Simulation summary

crystal, space group, case, theory, work function [eV]
FeCoPdNi, P4mm, "(110) surface, 3.6 Å film", vdW-DF-C09, 4.6
Hf5Rh4Cu intermetallic, P4/mmm, "(110) surface plane, film 6.9 angstroms in thickness", hybrid DFT (HSE06), 4.1